## Ni₁₈Al₄GaSi (nickel aluminum gallium silicide) (No. 139)
PBEsol results
electronic density of states near the Fermi level (within about 0.4 eV): 0.943 states/eV per atom
spin polarization near the Fermi level: -20.35 %
maximum site-projected spin moment: 0.216 μB
Ni₉Al₂Si–Ni₉Al₂Ga mixing energy (P4/mmm endmembers as reference): 0.338 meV/atom

## HfZr₂TaSe₈ (hafnium zirconium tantalum selenide) (No. 10), point defect V_{Se}⁰ (site 2 of 4), supercell size: 24 atoms
HSE06 results
electronic density of states near the Fermi level (within about 0.4 eV): 0.240 states/eV per atom

## Co-Ga-Al compound CoGa₂Al₆ (No. 157)
AM05 results
electronic density of states near the Fermi level (within about 0.4 eV): 0.287 states/eV per atom

## Sc2TiZnN (P2/m), In substituting for Zn, 1 in 6
WC results
electronic density of states near the Fermi level (within about 0.4 eV): 0.584 states/eV per atom

## RhGaSb (rhodium gallium antimonide) (No. 216), point defect Rh_{Sb}⁰, supercell size: 24 atoms
OFR2 results
electronic density of states near the Fermi level (within about 0.4 eV): 0.474 states/eV per atom

## MAX-phase Zr₂InN, point defect C_{N}, 1 out of 8
SCAN+rVV10 results
electronic density of states near the Fermi level (within about 0.4 eV): 0.388 states/eV per atom

## LiIrF6 (R-3), neutral Ir vacancy, 32-atom cell
PBEsol results
electronic density of states near the Fermi level (within about 0.4 eV): 0.893 states/eV per atom
spin polarization near the Fermi level: -4.56 %
total spin moment ms of the cell: 6.201 μB
maximum site-projected spin moment: 1.071 μB

## CaB₂NbO₆ (No. 148), point defect V_{Nb}⁰, supercell size: 40 atoms
HSE06 results
electronic density of states near the Fermi level (within about 0.4 eV): 0.248 states/eV per atom

## V3Sn (P4/mmm), neutral Sn vacancy, 32-atom cell
r²SCAN results
electronic density of states near the Fermi level (within about 0.4 eV): 0.932 states/eV per atom

## TiPtSi₂ (titanium platinum silicide) (No. 31), point defect Ga_{Si} (next to 4 Pt, 3 Si and 3 Ti), 1 out of 16
HSE12s results
electronic density of states near the Fermi level (within about 0.4 eV): 0.329 states/eV per atom

## SrScSb (strontium scandium antimonide) (No. 129), point defect V_{Sr}⁰, supercell size: 24 atoms
r²SCAN results
electronic density of states near the Fermi level (within about 0.4 eV): 0.981 states/eV per atom

## Nb₃V₂N₅ (niobium vanadium nitride) (No. 187)
optB88-vdW results
electronic density of states near the Fermi level (within about 0.4 eV): 0.214 states/eV per atom